DFT results

compound, case, functional, remark, result
clean (0001) surface of ruthenium, "reaction Ru(tmm)(CO)3 → C7H5O3Ru* + H* (by C-H scission; Ru(tmm)(CO)3 = tricarbonyl(trimethylenemethane)ruthenium) at a full inhibitor layer of (dimethylamino)dimethyl(octyl)silane (bound by SiMe2(nOct)(NMe2) → SiC12H28N* + ½ H2; 1.9 per nm²), cell footprint 1.57 nm², gas pressure set to 10 Pa", transition-state theory on optB88-vdW//r²SCAN+rVV10, not checked against measurements; an unconfirmed saddle; assumes that the H is carried off; no path to this product was searched; with estimated vibrations, "log10 of the net rate per site in s⁻¹, ignoring competing reactions (150 °C) 0.7; log10 of the net rate per site in s⁻¹, ignoring competing reactions (250 °C) 0.4; log10 of the net rate per site in s⁻¹, ignoring competing reactions (350 °C) 0.2"
"β-Si3N4(0001) with 6.0 OH and 6.0 NH per nm², carrying the product of O-H* + Mo(NtBu)2(NMe2)2 → O-Mo(NtBu)2(NMe2)* + HNMe2", "reaction Mo(NtBu)2(NMe2)* + H2 → MoH(NtBu)(NHtBu)(NMe2)*, cell footprint 1.50 nm², gas pressure set to 10 Pa", transition-state theory on HSE06-D3(BJ)//r²SCAN+rVV10, "not checked against measurements; a lower path may exist; the precursor's own reaction is doubtful; the product can fall back, so it assumes a further step that takes 1 s; the slab has a lower form; with estimated vibrations", "log10 of the net rate per site in s⁻¹, ignoring competing reactions (150 °C) -15.1; log10 of the net rate per site in s⁻¹, ignoring competing reactions (250 °C) -12.0; log10 of the net rate per site in s⁻¹, ignoring competing reactions (350 °C) -11.8; log10 of the net rate per site in s⁻¹, ignoring competing reactions (450 °C) -11.8"
pristine (100) surface of TiN, "reaction Ru(EtCp)(NC4H4) → C11H12NRu* + H* (by C-H scission, on the surface's metal atoms; Ru(EtCp)(NC4H4) = (ethylcyclopentadienyl)(pyrrolyl)ruthenium) at a full inhibitor layer of acetic acid (bound by AcOH → C2H3O2* + ½ H2; 5.6 per nm²), less one molecule per cell,, cell footprint 1.78 nm², gas pressure set to 10 Pa", transition-state theory on r²SCAN+rVV10, "not checked against measurements; assumes that the H is carried off; from a constrained structure, not a true saddle; its electronic state is in doubt; other bonds change too; with estimated vibrations", "log10 of the net rate per site in s⁻¹, ignoring competing reactions (150 °C) -7.2; log10 of the net rate per site in s⁻¹, ignoring competing reactions (250 °C) -3.9; log10 of the net rate per site in s⁻¹, ignoring competing reactions (350 °C) -3.3"
"amorphous WO3 with 4.1 OH per nm² (a model of tungsten's native oxide), carrying the product of O-H* + Mo(NtBu)2(NMe2)2 → O-Mo(NtBu)2(NMe2)* + HNMe2", "reaction Mo(NtBu)2(NMe2)* + H2 → MoH(NtBu)(NHtBu)(NMe2)*, cell footprint 1.46 nm², gas pressure set to 10 Pa", transition-state theory on optB88-vdW//r²SCAN+rVV10, "not checked against measurements; one patch of a glass that a learned potential made; the precursor's own reaction is doubtful; the product can fall back, so it assumes a further step that takes 1 s; with estimated vibrations", "log10 of the net rate per site in s⁻¹, ignoring competing reactions (150 °C) -16.3; log10 of the net rate per site in s⁻¹, ignoring competing reactions (250 °C) -12.7; log10 of the net rate per site in s⁻¹, ignoring competing reactions (350 °C) -11.5; log10 of the net rate per site in s⁻¹, ignoring competing reactions (450 °C) -11.5"